The reaction MeOH → OMe* + H* (dissociative adsorption) on clean RuO2(110) (in-plane supercell area 1.18 nm²) was studied in RPBE//r2SCAN+rVV10 (remark: r2SCAN+rVV10 missed its lab check on barriers; its electronic state is in doubt; r2SCAN+rVV10's magnetism here may be an artefact), where its activation barrier (from the adsorbed state) equals 0.14 eV, its transition-state energy (relative to the separated reactants) equals -0.54 eV and its reverse barrier equals 0.22 eV.